Formula, Symmetry, Method, Result
BiNb2O8Sb, P21, r2SCAN, magnetic moment 0.00 μB/atom
CrNi15O32Si7Tl, R3m, r2SCAN+U, E_f -1.96 eV/atom